With r2SCAN+rVV10, we obtain for the etch step *Ga + *AsH2 + HF(g) → *Ga-F + AsH3(g) (HF turning AsH2 into AsH3; once the site has reacted with 2 HF) on GaAs(110) (clean surface) (simulation cell of 1.35 nm²) a zero-point energy correction to the barrier relative to the adsorbed reactant of -0.09 eV, a transition-state ZPVE relative to that of the separated reactants of -0.04 eV, a zero-point energy correction to the adsorption energy prior to reaction of 0.06 eV and a zero-point energy correction to the reaction energy from separated reactants to separated products of -0.03 eV. With r2SCAN+rVV10, we obtain for the etch step (*O)2SiF2 + HF(g) + NH3(g) → (*O)SiF3 + *OH + NH3(g) (HF breaking the Si-O back bond, with NH3 as the proton's relay; once the site has reacted with 1 HF) on amorphous SiO2 with an areal fluorine density of 4.1 atoms/nm² (Si site, starting coordination 2 F (1.56, 1.57 Å) + 2 O (1.60, 1.60 Å), rupture of the 1.60 Å bond, lateral cell area 1.45 nm²) (remark: one patch of a glass that a learned potential made; one site of one small amorphous model; the surface is metastable, as it has a lower form) a zero-point correction to the activation barrier (from an intermediate) of -0.12 eV, a transition-state ZPVE relative to that of the separated reactants of 0.17 eV, a ZPE correction to the coadsorption energy of both molecules before reaction of 0.15 eV and a zero-point energy correction to the reaction energy from separated reactants to separated products of 0.10 eV. Calculations on the etch step *AlF2 + *O + HF(g) + HF(g) → *AlF2-F + *O-H + HF(g) (HF splitting its H-F bond over AlF2 and O, with a second HF as the proton's relay) on fluorinated α-Al2O3(0001), with 5.1 terminal F and 5.1 bridging F per nm² (1.37 nm² cell) with r2SCAN+rVV10 (remark: the molecule first splits at other atoms; the saddle covers only a later part of the step) yield a zero-point energy correction to the barrier relative to the adsorbed reactant of 0.02 eV and a transition-state ZPVE relative to that of the separated reactants of 0.17 eV. Calculations on the reaction B(CH3)3(g) → B(CH3)2* + CH3* (dissociative adsorption) at the two atoms of one dimer (bare Si and bare Si) on otherwise Cl-covered Si(001)-2×1 (2.36 nm² cell) with r2SCAN+rVV10 yield a ZPE correction to the activation energy relative to the adsorbed state of 0.02 eV, a vibrational zero-point contribution to the saddle-point energy relative to the reactants at infinite separation of 0.02 eV, a ZPE correction to the pre-reaction adsorption energy of 0.00 eV and a ZPE contribution to the product energy relative to the separated reactants of 0.07 eV. Calculations on the reaction N2H4(g) + H* → N2H3* + H2(g) (exchange with a surface group; the molecule's H atom bonds to the surface group's H atom, and the rest of the molecule stays on the surface) at a surface Al atom on otherwise clean AlN(10-10) (1.23 nm² cell) with r2SCAN+rVV10 (remark: the saddle covers only a later part of the step; the saddle may be that of another motion) yield a ZPE correction to the activation energy relative to the adsorbed state of -0.14 eV and a vibrational zero-point contribution to the saddle-point energy relative to the reactants at infinite separation of -0.07 eV. With r2SCAN+rVV10, we obtain for the etch step *RuO2 + *O → RuO3(g) (the Ru is an adatom, and takes O from the terrace) on Ru(10-10) with 1.1 O per nm² on its terrace (0.92 nm² cell) (remark: its electronic state is in doubt; r2SCAN+rVV10's magnetism here may be an artefact; the saddle may be that of another motion) a ZPE correction to the activation energy of -0.01 eV. Calculations on the etch step *RuF2 + *F → RuF3(g) (the Ru is an adatom, and takes F from the terrace) on RuAl(110) with 1.0 F per square nanometre adsorbed on its terrace (surface area of 1.00 nm² per cell) with r2SCAN+rVV10 (remark: r2SCAN+rVV10's magnetism here may be an artefact) yield a ZPE correction to the activation energy of -0.02 eV. Calculations on the ligand transfer F* + SiCl4 → Cl* + SiFCl3, which hands Cl to a top Sc atom (originally bonded to 5 F) on ScF3(100) at its fivefold site (1.62 nm² cell) with r2SCAN+rVV10 yield a ZPE correction to the activation energy from the adsorbed state of 0.00 eV, a difference in zero-point vibrational energy between the transition state and the separated reactants of 0.02 eV, a ZPE correction to the adsorption energy before reaction of 0.02 eV and a zero-point energy correction to the reaction energy, from separated reactants to separated products of 0.02 eV. Calculations on the etch step (*N)2(*NH)Si(CH3) + HCl(g) → (*N)2(*NH)SiCl + CH4(g) (HCl replacing CH3) on β-Si3N4(0001) surface with 6.0 NH2 groups and 6.0 NH groups per nm² (simulation cell of 1.50 nm²) with r2SCAN+rVV10 (remark: a proton is already shared or passed in the adsorbed state; the saddle may be that of another motion) yield a zero-point energy correction to the barrier relative to the adsorbed reactant of -0.06 eV.